| Compound | Space group | Case | Theory | Remark | Result |
|---|---|---|---|---|---|
| amorphous indium gallium zinc oxide with an atomic ratio of In:Ga:Zn = 5:1:3 | - | O atom (bonded to 2 In and 1 Ga; 3.95 Å from the defect) at an O vacancy with one H 2.5 Å away (charge -1; as H on metal; the missing O was bonded to 3 In and 1 Zn; the metals nearest to the vacant site are In at 1.6 Å, In at 1.8 Å, Zn at 2.7 Å, In at 2.7 Å and In at 3.3 Å) | DFT-r2SCAN | such values missed their lab check; a learned potential made the glass; metals trap two of the electrons, and in HSE06 such forms are almost never as stable as charge +1 | nuclear quadrupole coupling constant C_Q of ¹⁷O 5.77 MHz; ηQ 0.51 |
| rutile TiO₂ | No. 136 | manganese dopant on a titanium site (Mn_Ti), charge -1, spin 2, about D2h symmetry, nucleus: Ti with 6 O at 1.89 to 2.00 Å, 2.9 Å from the atom with the most spin, mean of 2 alike | PBEsol on HSE06 geometries | - | N↑ − N↓ in the atom's Voronoi cell 0.037 electrons |
| rutile SnO₂ | - | vacancy–zinc defect pair (V_O–Zn_Sn), charge +1, spin 1/2, about Cs symmetry, nucleus: Sn with 6 O at 2.01 to 2.08 Å, 4.72 Å from the atom with the most spin | DFT-HSE06 | the isotropic part lacks core polarization | principal ¹¹⁹Sn hyperfine coupling constant of smallest magnitude 12.5 MHz; intermediate-magnitude principal component of the tin-119 hyperfine interaction 12.5 MHz; largest-magnitude principal value of the ¹¹⁹Sn hyperfine tensor 13.4 MHz |
| beta-Si₃N₄ | - | carbon dopant on a silicon site (C_Si), spin-polarized, total moment 1 μB at charge state -1 and 0 μB at charge state -2 | DFT-HSE06 | one charge is never the lowest (negative U); such energies were too low in their lab check | vertical absorption energy for exciting an electron from the defect at charge -2 to the conduction band 3.54 eV; vertical emission energy for radiative hole capture at charge state -2 2.23 eV |
| a single Ti adatom at a close-packed step of Ni(100) | - | - | RPBE | the same calculation in r2SCAN+rVV10 missed its lab check on metal adatoms; one such structure, met by chance | E_ads (free-atom reference) after it has entered or rearranged the surface -5.725 eV |
| AuAl | P21/m | N at a vacancy of Au near Au on Al's site, replacing one 2e Al atom whose nearest neighbor is Au at 2.59 Å, cell with β = 92° | LAK + defect scattering theory | not checked against measurements; may depend on the cell's size; probably only metastable against splitting into two defects | orientationally averaged specific residual resistivity (dilute limit) 34.4 μΩ cm per at.% |
| the reaction Ni(CH3N(CH3)CH2C(CH3)O)(dmap)* → Ni(dmap)* + CH3N(CH3)CH2C(CH3)O* on Al-terminated Ni2Al3(10-11) | - | dmap: 1-dimethylamino-2-propoxide | harmonic transition-state theory on optB88-vdW//rev-vdW-DF2 | the same calculation in rev-vdW-DF2 missed its lab check on barriers; a bond is so stretched that an adsorbate may be little more than its pieces | log10 of the forward rate constant in s⁻¹ at 200 °C 5.1; log10 of the forward rate constant in s⁻¹ at 300 °C 6.6; log10 of the forward rate constant in s⁻¹ at 400 °C 7.8 |
| vapor-phase conversion of InCl₃ and GeH₄ into InHCl₂ and GeH₃Cl by exchange of ligands | - | - | ωB97X-D3(BJ) | - | length of the newly formed In–H bond in the first product 1.69 angstrom; In–H Mayer bond order in the first product (new bond) 0.95; Hirshfeld atomic charge of indium in product 1 0.62 e; Ge–Cl internuclear separation for the new bond in the second-listed product 2.15 angstrom; Mayer bond order (MBO) of the newly formed Ge–Cl bond in the second product 1.01; Hirshfeld atomic charge of Ge in the second reaction product 0.33 e |
| NH₃* → NH₂* + H* on Ir(111) precovered with 9.7 O/nm² | - | supercell area of 1.03 nm² | harmonic transition-state theory on optB88-vdW//rev-vdW-DF2 | the same calculation in rev-vdW-DF2 missed its lab check on clean surfaces' barriers; the layer rearranges into a higher form than its reference, and a lower one may exist; the barrier may be too high, as the path starts above the reactants' lowest state; the search may have missed a lower arrangement of the layer | log10 of the forward rate constant in s⁻¹ at 200 °C -5.7; log10 of the forward rate constant in s⁻¹ at 300 °C -2.4; log10 of the forward rate constant in s⁻¹ at 400 °C -0.1; 300 °C reverse rate constant per site at unit coverages, log10(k/s⁻¹) 10.8 |
| α-quartz SiO₂ | - | hafnium–aluminum defect pair (Hf_Si–Al_Si), charge 0, spin 1/2, about C1 symmetry, nucleus: Si with 4 O at 1.60 to 1.62 Å, 3.48 Å from the atom with the most spin | DD-PBE0 on HSE06 geometries | HSE06, which gave the structure, may spread the hole too far | N↑ − N↓ in the atom's Voronoi cell -0.001 electrons |
| SiO₂/Si(001) (biaxial strain: 1.5%, compressive) | - | Si atom (bonded to 3 Si at 2.37 Å; 2.2 Å from the defect's centre; 3.3 Å into the Si from the interface) at a Si vacancy (charge -2; 2.1 Å into the Si from the interface) in a stack | PBEsol ΔSCF on HSE06 geometries | atoms' shifts narrowly missed their lab check; one small model of the interface; the frozen core made Si's shifts 12% too large in test molecules | binding-energy shift of the Si 2p photoemission line from its mean position in the defect-free Si interior -1.10 eV; initial-state part of ΔEB(Si 2p) w.r.t. the mean EB of interior sites in the Si with the defect absent -1.03 eV; Si 2p XPS shift, screening part (ref. average peak position inside defect-free silicon) -0.07 eV |
| β-ZrF₄(100) with one added ZrF₄ unit | - | ligand transfer F* + Si(CH3)3(NMe2) → NMe2* + SiF(CH3)3, which hands NMe2 to the added Zr atom (originally bonded to 6 F), 1.54 nm² supercell | RPBE//r2SCAN+rVV10 | not checked against measurements | E_ads of the reactant prior to reaction (more negative = stronger binding) -0.16 eV; ΔE_rxn (separated reactants → separated products) 0.02 eV; reaction energy with products still adsorbed, relative to the separated reactants -0.08 eV; E_des of the gaseous product 0.10 eV; net reaction energy including product desorption, relative to the separated reactants, for the lowest-energy surface form found -0.14 eV |
| 4H-SiC | - | silicon–nitrogen defect pair (Si_C–N_C), 4H polytype, charge -1, on the C site with 4 Si at 1.89 Å and the C site with 4 Si at 1.88 to 1.90 Å, atom: C with 4 Si at 1.85 to 1.90 Å, 3.0 Å from the defect | HSE06 ΔSCF on r2SCAN geometries | such values missed their lab check | C 1s binding energy shift with respect to the corresponding site in the pristine bulk -0.87 eV; C 1s core-level binding energy shift relative to the average over C sites in the perfect crystal -0.89 eV |
| C on Si's site near the interface of SiO2 on the polar faces of 4H-SiC | - | 0.9 Å into the amorphous SiO2 from interface 2, the C face, (000-1), of 4H-SiC against SiO2, at a site bonded to 1 C + 3 O | TASK | one site in one model; one charge is only metastable; the same calculation in HSE06 missed its lab check | position of the 0/-1 charge transition level relative to the valence-band maximum of 4H-SiC 4.62 eV; position of the 0/-2 charge transition level relative to the valence-band maximum of 4H-SiC 4.06 eV; position of the -1/-2 charge transition level relative to the valence-band maximum of 4H-SiC 3.50 eV |
| gaseous Cd(OH) | - | name: hydroxocadmium | binary-encounter-Bethe (BEB) theory on G0W0 levels//ωB97X-D3(BJ) | not checked against measurements | total ionisation cross section σ_ion for 70 eV electrons 7.11 Å²; total ionisation cross section σ_ion for 100 eV electrons 7.14 Å²; total ionisation cross section σ_ion for 200 eV electrons 6.09 Å²; total ionisation cross section σ_ion for 500 eV electrons 3.85 Å²; total ionisation cross section σ_ion for 1000 eV electrons 2.41 Å² |
| amorphous ternary oxide containing gallium and zinc in a mole ratio of 2 to 1 | - | O atom (bonded to 1 Ga and 3 Zn at 1.88 to 2.47 Å), no defects, quench #3 | HSE06 on r2SCAN geometries | such values missed their lab check; a learned potential made the glass | nuclear quadrupole coupling constant C_Q of ¹⁷O 3.46 MHz |
| amorphous ternary oxide containing indium and zinc in a mole ratio of 1 to 3 | - | Zn atom (bonded to 4 O; 3.40 Å from the defect) at interstitial H (charge -1; as a hydroxyl; nearest metals In at 2.6 Å, Zn at 2.7 Å, In at 2.7 Å, Zn at 2.9 Å and Zn at 2.9 Å) | LAK on r2SCAN geometries | such values missed their lab check; a learned potential made the glass; it may ionize in a larger cell; metals trap two of the electrons, and in HSE06 such forms are almost never as stable as charge +1; includes a lasting rearrangement of the glass | electric quadrupole interaction constant C_Q(⁶⁷Zn) 21.1 MHz |
| parallel bilayer ZnBr₂ (CdI₂ prototype) in the laterally shifted AbC BcA stacking | - | registry given bottom first, anions in caps | optB86b-vdW | not checked against measurements | calculated bandgap energy 3.20 eV |
| GeSe in the amorphous state | - | reaction Ge-Se + CH3OH → Ge-OCH3 + H-Se of one molecule with one Ge-Se bond, at one 2.42 Å bond picked as typical, with the attacked Ge bonded to 3 Se and 1 Ge, and the leaving Se to 2 Ge at an angle of 93° to the bond, with the molecule beside it, before it reacts | r2SCAN+rVV10 | a learned potential made the glass | Ge–Se distance for the scissile bond (attacked to departing atom) 2.42 angstrom; d(Ge–O) between the attacked atom and the O from the molecule 4.07 angstrom; distance of the transferred hydrogen atom from the molecule's oxygen atom 0.99 angstrom; separation between the departing selenium and the hydrogen being transferred 4.50 angstrom |
| ordered Hf₀.₅Zr₀.₅O₂ | No. 7 | tungsten–nitrogen defect pair (W_Hf–N_O), polar orthorhombic phase, Hf and Zr in alternate (001) planes, charge -1, spin 1, on the O site with 2 Hf and 2 Zr at a mean 2.19 Å, about C1 symmetry, nucleus: Zr with 6 O at 2.07 to 2.27 Å and 1 N at 2.09 Å, 3.4 Å from the atom with the most spin | DD-PBE0 on HSE06 geometries | not checked against measurements | CQ(⁹¹Zr) 29.1 MHz |
| solid Hf2(C6H15NSi)2(NMe2)4 (C6H15NSi has SMILES CC(C)(C)[Si](C)(C)[N-2]) | - | molecular crystal, space group P21/c, 2 formula units per primitive cell | rev-vdW-DF2 | - | lowest optical phonon frequency ω_opt(Γ) 22 1/cm |
| surface reaction H₂O* + I* → HI* + OH* on the Al-terminated NiAl(100) surface | - | - | r2SCAN+rVV10//rev-vdW-DF2 | not checked against measurements | ΔE_rxn (species adsorbed separately) 1.06 eV |
| diamond-cubic Ge | - | interstitial iron (Feᵢ), at the measured lattice, charge +1, spin 3/2, about C3v symmetry, nucleus: Ge with 4 Ge at 2.45 to 2.53 Å and 1 Fe at 2.79 Å, 2.79 Å from the atom with the most spin, mean of 3 alike | r2SCAN on HSE06 geometries | - | N↑ − N↓ in the atom's Voronoi cell 0.009 electrons |
| monoclinic ZrO₂ | No. 14 | titanium–gallium defect pair (Ti_Zr–Ga_Zr), charge 0, spin 1/2, about C1 symmetry, nucleus: Ti with 7 O at 1.85 to 2.48 Å, part of the defect, 1.96 Å from the atom with the most spin | PBEsol on HSE06 geometries | a lower, rearranged state exists | N↑ − N↓ in the atom's Voronoi cell -0.029 electrons |
| bare diamond(100), with symmetric dimers (2×1) | - | surface C atom (bonded to 3 C, and to Si of the adsorbate; 0.2 Å above the adsorbate-free surface's top heavy atom) beside reacted SiMe3(NMe2) (split into C4H12NSi (on C) and CH3 (on C)), coverage 0.99 per nm² | HSE06 ΔSCF on r2SCAN+rVV10 geometries | its lab check passed, but had no case like this; other products may be lower | binding energy Eb of the carbon 1s level with respect to the vacuum level of the surface without adsorbates (calibrated to one measured line) 290.27 eV; C 1s binding energy shift relative to the substrate peak -0.73 eV |
| (110)-oriented silicon with H termination (1 H per surface Si) | - | reaction Si-H* + AlMe3 → Si-AlMe2* + CH4 (ligand exchange on a hydrogen-ended surface), cell area 1.25 nm² | HSE06-D3(BJ)//r2SCAN+rVV10 | its k-points omit Γ, so the gap may be too wide | calculated thin-slab band gap with surface states for the starting surface 2.51 eV; highest occupied level of the slab relative to the vacuum level before the reaction -5.54 eV; slab ε_LUMO referenced to the vacuum level (before reaction) -3.03 eV; calculated thin-slab band gap including surface states at the transition state 2.47 eV; calculated energy gap of the reacted thin slab including surface states once any gaseous product has left 2.48 eV; slab HOMO energy vs. vacuum after reaction (any gas-phase product removed) -5.38 eV |
| hydrogen-terminated AlN(0001̄) surface | - | reaction GaCl(g) → GaCl* (adsorption of a growth species), θ_H = 0.75 ML, cell area 1.00 nm² | HSE06-D3(BJ)//r2SCAN+rVV10 | not checked against measurements | adsorbate binding energy Eb (negative if bound) -1.62 eV |
| decomposition of adsorbed AlCp(CH₃CH(CH₂)CH₃)2 to adsorbed AlCp(CH₃CH(CH₂)CH₃) and adsorbed CH₃CH(CH₂)CH₃ on the Al/Ir-terminated (110) surface of IrAl | - | - | harmonic transition-state theory on r2SCAN+rVV10//rev-vdW-DF2 | the same calculation in rev-vdW-DF2 missed its lab check on barriers; an adsorbate's ring lies on the surface, and has nearly left its metal | log10 of the forward rate constant in s⁻¹ at 200 °C 9.0; log10 of the forward rate constant in s⁻¹ at 300 °C 9.7; log10 of the forward rate constant in s⁻¹ at 400 °C 10.2; 300 °C reverse rate constant per site at unit coverages, log10(k/s⁻¹) 5.8 |
| gaseous PMe2(NEtMe)⁺ | - | doublet, cation of: (ethylmethylamino)dimethylphosphine | ωB97X-D3(BJ) | - | ZPE correction 5.141 eV |
| θ-Al₂O₃ | No. 12 | nitrogen–hafnium defect pair (N_O–Hf_Al), charge -1, spin 1/2, on the Al site with 6 O at a mean 1.93 Å and the O site with 4 Al at a mean 1.93 Å, about Cs symmetry, nucleus: N with 3 Al at 1.80 to 1.95 Å and 1 Hf at 2.02 Å, part of the defect, 2.02 Å from the atom with the most spin | r2SCAN on HSE06 geometries | - | ¹⁴N NQCC -1.40 MHz; N↑ − N↓ in the atom's Voronoi cell 0.000 electrons |
| the aqueous cleavage of the Si-Si bond of SiH(SiH3)2-SiH3 (a cluster model of silicon) by HF | - | 6 further explicit waters, etchant at 1 mol/L, direct path with no adduct | r2SCAN-D4/SMD//B3LYP-D4 | this method missed its lab check | Gibbs energy of activation at 25 °C taken as the largest increase from the reactants or any preceding minimum 123.0 kJ/mol; log10(k_Eyring/s⁻¹) per bond at 25 °C with 1 mol/L etchant -8.7 |
| reaction AlH(CH3)2* → AlH(CH3)* + CH3* on Al-terminated γ-TiAl(110) precovered with 8.8 Cl per nm² | - | supercell area of 1.37 nm² | r2SCAN+rVV10//rev-vdW-DF2 | the same calculation in rev-vdW-DF2 missed its lab check on clean surfaces' barriers; the layer has a lower arrangement that the search missed; the surface itself rearranges; counts from the reactant's rearranged layer; the top may be too high, as its layer is in a higher form than the reactant's; the search may have missed a lower arrangement of the layer; may include a further rebuilding of the surface; the layer is metastable; the slab's lower magnetic state isn't used; it binds differently on the clean surface; the clean surface's value is doubtful | change in apparent activation energy relative to the clean surface, both measured from the gas phase 0.23 eV |